Computed values

## CoWP in No. 62
PBE results
length of lattice vector a: 5.786 Å
unit cell dimension b: 3.757 Å
cell length c: 6.743 Å

## MgCdSSe in No. 160, Br_Se, 25% Br doping
PBEsol results
length of lattice vector a: 4.220 Å
cell length c: 20.41 Å
mean dopant–neighbour distance over the 4 closest atoms: 2.816 Å
change in average atomic volume: 3.847 %

## InGaPAs in No. 8, S_P (next to 3 Ga and 1 In), 1 out of 8
PBE results
length of lattice vector a: 15.28 Å
unit cell dimension b: 4.167 Å
cell length c: 7.168 Å
mean dopant–neighbour distance over the 4 closest atoms: 2.594 Å
change in average atomic volume: 1.016 %

## HfNbC2 in No. 156
r2SCAN results
length of lattice vector a: 3.197 Å
cell length c: 5.320 Å

## AlB2N3 in No. 119
PBEsol results
length of lattice vector a: 2.707 Å
cell length c: 11.92 Å
calculated density: 3.446 g/cm^3
average nearest-neighbour interatomic distance: 1.645 Å
minimum atomic pair distance r_min: 1.607 Å

## 4H-Au in P63/mmc
PBEsol results
length of lattice vector a: 2.866 Å
cell length c: 9.555 Å
calculated density: 19.25 g/cm^3
average nearest-neighbour interatomic distance: 2.866 Å
minimum atomic pair distance r_min: 2.866 Å
experimental value: Au (Fm-3m): density = 19281 kg/m³ (hard drawn)

## YB6 in No. 221, Er_Y, 12.5% Er doping
LDA results
length of lattice vector a: 4.042 Å
mean dopant–neighbour distance over the 24 closest atoms: 2.969 Å
change in average atomic volume: 0.056 %

## As2S3 in No. 12, Si_As (6-fold site), 1 out of 12
r2SCAN+D3(BJ) results
length of lattice vector a: 13.25 Å
unit cell dimension b: 3.599 Å
cell length c: 9.073 Å
mean dopant–neighbour distance over the 6 closest atoms: 2.327 Å
change in average atomic volume: -0.748 %

## GaAlAsBi in No. 24, +2% biaxial strain in the (001) plane, {001} in the parent tetragonal cell
PBEsol results
length of lattice vector a: 6.132 Å
unit cell dimension b: 6.136 Å
cell length c: 11.66 Å

## ZnIn2S4, Al substituting for Zn in a sheet, under +1.2% of biaxial strain in its plane, 1 in 4
PBE+D3(BJ) results
length of lattice vector a: 3.962 Å
thickness t measured between outermost atomic centres: 9.356 Å
mean dopant–neighbour distance over the 3 closest atoms: 2.289 Å
change in the in-plane area per atom: 0.000 %

## zinc blende GaSb, S_Sb, 1 out of 16
PBEsol results
length of lattice vector a: 6.094 Å
mean dopant–neighbour distance over the 4 closest atoms: 2.509 Å
change in average atomic volume: -0.901 %

## Ru2CoAl3 in No. 65
PBEsol results
length of lattice vector a: 4.132 Å
unit cell dimension b: 12.38 Å
cell length c: 2.961 Å
calculated density: 7.498 g/cm^3
average nearest-neighbour interatomic distance: 2.513 Å
minimum atomic pair distance r_min: 2.512 Å

## Ga3ScAl2N6 in P31m
PBE results
length of lattice vector a: 5.630 Å
cell length c: 5.157 Å
calculated density: 4.599 g/cm^3
average nearest-neighbour interatomic distance: 1.944 Å
minimum atomic pair distance r_min: 1.894 Å

## Rh3IrO8 in No. 12, In_Rh (site 1 of 2), 1 out of 6
PBE results
length of lattice vector a: 9.162 Å
unit cell dimension b: 6.329 Å
cell length c: 4.581 Å
mean dopant–neighbour distance over the 6 closest atoms: 2.121 Å
change in average atomic volume: 3.207 %

## MgCdZn2O4 in Pm
PBEsol results
length of lattice vector a: 5.356 Å
unit cell dimension b: 3.315 Å
cell length c: 5.798 Å
angle between the a and c axes of the conventional cell: 90.64 degrees

## MnFe4B2Si in No. 140
PBEsol results
length of lattice vector a: 5.491 Å
cell length c: 10.13 Å
calculated density: 7.134 g/cm^3
average nearest-neighbour interatomic distance: 2.093 Å
average nearest-neighbor distance around Mn (CN = 4): 2.185 Å

## LuGa3, thin film exposing the (111) face, thickness ≈ 10 Å
PBE results
length of lattice vector a: 5.969 Å
average nearest-neighbour interatomic distance: 2.910 Å
thickness t measured between outermost atomic centres: 7.623 Å

## NiZnAl4 in No. 97
PBEsol results
length of lattice vector a: 6.048 Å
cell length c: 4.780 Å

## In2PAs in No. 25, (100) biaxial strain ε = +1% (a {110} plane of the underlying cubic structure)
LDA results
length of lattice vector a: 4.168 Å
unit cell dimension b: 4.239 Å
cell length c: 5.989 Å

## ilmenite-type MgSnO3 in No. 148, Cd_Mg, 1 out of 8
PBEsol results
length of lattice vector a: 5.313 Å
cell length c: 14.19 Å
mean dopant–neighbour distance over the 6 closest atoms: 2.282 Å
change in average atomic volume: 1.947 %

## TiWCP in No. 187
PBE results
length of lattice vector a: 3.187 Å
cell length c: 11.43 Å

## CuAl3 in No. 12
PBEsol results
length of lattice vector a: 8.981 Å
unit cell dimension b: 2.800 Å
cell length c: 4.781 Å
angle between the a and c axes of the conventional cell: 101.3 degrees

## Mo2S3Se in No. 156
PBE+D3(BJ) results
length of lattice vector a: 3.179 Å
cell length c: 12.23 Å

## RuIrSi4 in No. 123
PBE results
length of lattice vector a: 3.922 Å
cell length c: 6.011 Å

## Ni3Zn2O8 in No. 186
r2SCAN results
length of lattice vector a: 5.674 Å
cell length c: 9.066 Å

## elpasolite Cs2LiLuCl6, Bi_Lu, 1 out of 4
PBE results
length of lattice vector a: 10.60 Å
mean dopant–neighbour distance over the 6 closest atoms: 2.724 Å
change in average atomic volume: 1.413 %

## MgF2 in Pa-3
PBE results
length of lattice vector a: 5.011 Å
calculated density: 3.289 g/cm^3
average nearest-neighbour interatomic distance: 2.047 Å
minimum atomic pair distance r_min: 2.047 Å
experimental value: MgF2 (sellaite, P42/mnm): density = 3.177 g/cm³ (X-ray)

## Mo4SeTe7 in No. 156, Sb_Te (site 3 of 7), 1 out of 21
r2SCAN+rVV10 results
length of lattice vector a: 3.521 Å
cell length c: 27.76 Å
mean dopant–neighbour distance over the 3 closest atoms: 2.729 Å
change in average atomic volume: -1.019 %

## ZrSnSe4, isolated sheet
PBE results
length of lattice vector a: 3.783 Å
unit cell dimension b: 6.781 Å
thickness t measured between outermost atomic centres: 3.200 Å

## CoNiSi4 in No. 59
PBEsol results
length of lattice vector a: 3.766 Å
unit cell dimension b: 5.341 Å
cell length c: 7.545 Å

## fluorite-type CoSi2 in Fm-3m, Ga substituting for Si, 1 in 16
PBE results
length of lattice vector a: 5.381 Å
mean dopant–neighbour distance over the 4 closest atoms: 2.387 Å
change in average atomic volume: 1.205 %

## Sn3Si5 in P3m1, P substituting for Si (site 5 of 5), 5% P
PBEsol results
length of lattice vector a: 4.085 Å
cell length c: 13.69 Å
mean dopant–neighbour distance over the 4 closest atoms: 2.474 Å
change in average atomic volume: -0.248 %